Computed values

Compound; Symmetry; Case; Theory; Remark; Nuclear quadrupole coupling constant of ⁴⁵Sc [MHz]
4H-carborundum; -; scandium at the silicon position neighboring gallium at the silicon position, 4H polytype, charge -1, spin 1/2, on the hexagonal site of Si and the quasi-cubic site of Si, about Cs symmetry, nucleus: Sc with 4 C at 2.10 to 2.17 Å, part of the defect, 2.12 Å from the atom with the most spin; r2SCAN on HSE06 geometries; not checked against measurements; 10.4
monoclinic HfO2; P21/c; Sc on Hf's site next to W on Hf's site, charge -1, spin 1, about C1 symmetry, nucleus: Sc with 7 O at 2.07 to 2.35 Å, part of the defect, 3.25 Å from the atom with the most spin; PBEsol on HSE06 geometries; not checked against measurements; -9.73
m-zirconium(IV) oxide; -; scandium at the zirconium position neighboring niobium at the zirconium position, charge -1, spin 1/2, about C1 symmetry, nucleus: Sc with 7 O at 2.07 to 2.32 Å, part of the defect, 3.87 Å from the atom with the most spin; PBEsol on HSE06 geometries; not checked against measurements; -8.68